1. amorphous In-Ga-Zn oxide (In:Ga:Zn = 2:3:1), O atom (neighbours Ga at 1.85 Å (which has 4 O), Ga at 1.86 Å (4 O), In at 2.13 Å (5 O); 3.92 Å from the defect) at an O vacancy (charge 0; the missing O was bonded to 1 In and 3 Ga; nearest metals In at 1.8 Å, Ga at 2.0 Å, Ga at 2.3 Å, Ga at 2.3 Å and Zn at 3.5 Å): r2SCAN ΔSCF (remark: not checked against measurements; a learned potential made the glass) ΔBE(O 1s) relative to the O mean in the defect-free film 0.40 eV
2. gaseous n-C3F7, name: heptafluoropropyl radical: ωB97X-D3(BJ) zero-point energy correction 1.015 eV
3. Zn in place of one Al atom in the top plane of the Al-terminated γ-TiAl(110) surface, indices of the four-atom cell: RPBE on rescaled rev-vdW-DF2 geometries (remark: the same calculation in rev-vdW-DF2 missed its lab check on pure metals) E$_{f}$(Zn_Al) with respect to solid Zn and Al 0.16 eV, energy of the impurity at this site relative to the same kind of site 5.5 Å deep (negative means more stable here) -0.28 eV
4. ClF$_{3}$ on Mo(110) precovered with 0.5 ML O in threefold hollow sites, (2×1) cell, coverage 0.89 per nm², reacted: split into Cl (on Mo) and 3 × F (on Mo), 3 Cl-F bonds opened: r2SCAN+rVV10 shortest Cl-Mo bond length between adsorbate and surface 2.47 Å, shortest F-Mo bond length between adsorbate and surface 2.07 Å
5. a-In–Ga–Zn–O with cation ratio In:Ga:Zn = 1:1:2, In atom (neighbours O at 2.09, 2.12, 2.14, 2.16 and 2.37 Å; nearest metal Ga at 3.08 Å; 4.77 Å from the defect) at an O vacancy holding one H (charge 0; as H on metal; the missing O was bonded to 1 In and 2 Zn; nearest metals In at 1.6 Å, Zn at 2.2 Å, Zn at 2.4 Å, Zn at 3.1 Å and Ga at 3.4 Å): HSE06 on r2SCAN geometries (remark: a learned potential made the glass; it may ionize in a larger cell; this form is never the stable one in HSE06) atomic s spin population ρ$_{s}$ in the PAW sphere 0.009 electrons, l = 1 projected spin population in the atom's PAW augmentation sphere 0.004 electrons, local d spin magnetization in the PAW sphere 0.001 electrons
6. CH2N adsorbed on Al/Sc-terminated Al3Sc(111): optB88-vdW//rev-vdW-DF2 (remark: the same calculation in rev-vdW-DF2 missed its lab check) formation energy w.r.t. CH$_{4}$(g) + NH$_{3}$(g) + H$_{2}$(g) 0.66 eV
7. decomposition of surface-bound CCHCHC(O)CHC to surface-bound CCHCHCCHC and oxygen adatom on Rh(111): optB88-vdW//rev-vdW-DF2 (remark: not checked against measurements) ΔE$_{r}$ (each adsorbed species calculated separately) -0.33 eV
8. monoclinic hafnium dioxide, (In$_\text{Hf}$–V$_\text{O}$) defect complex, O site, CN = 3 (Hf), d$_{avg}$ = 2.08 Å, M = 0 μB (q = +1), 1 μB (q = 0): HSE06 (remark: one charge is never the lowest (negative U); the host also self-traps holes; such energies were too low in their lab check) vertical emission energy for radiative capture of a hole by the defect in charge state 0 2.37 eV, vertical hole photoionization energy of the defect in charge state +1 5.16 eV
9. uncoated TiN(100) substrate, ordered monolayer of the phosphonic acid C6H7O3P (R-PO(OH)2 → RPO3H* + ½ H2, R = phenyl), packing density 4.48 molecules/nm², 2 per supercell: optB88-vdW on rev-vdW-DF2 geometries (remark: this kind of calculation missed its lab check; such changes were mostly too negative; noisy by about 0.05 eV) work function change upon coating 0.12 eV
10. the gas-phase ion-pair formation e⁻ + CuFCl → CuF⁺ + Cl⁻ + e⁻: PBE0-D3(BJ)//ωB97X-D3(BJ) (remark: not checked against measurements) minimum energy thermochemically required for the reaction at 0 K 9.77 eV
11. gas-phase reaction SiMe3(SMe) → SiMe3 + SMe: ωB97M(2)//PBE0-D3(BJ) (remark: not checked against measurements) ΔH$_{diss}$(298 K) of the bond 378.7 kJ/mol
12. amorphous-phase InGaZnO$_{4}$, Ga atom (neighbours O at 1.85, 1.93, 1.93, 1.96 and 2.09 Å; nearest metal Zn at 3.04 Å; 2.68 Å from the defect) at interstitial H (charge +1; as a hydroxyl; nearest metals In at 2.5 Å, Ga at 2.6 Å, Ga at 2.7 Å, Zn at 2.7 Å and In at 3.0 Å): LAK on r2SCAN geometries (remark: such values missed their lab check; a learned potential made the glass) ⁷¹Ga C_Q 17.5 MHz, EFG asymmetry parameter η 0.36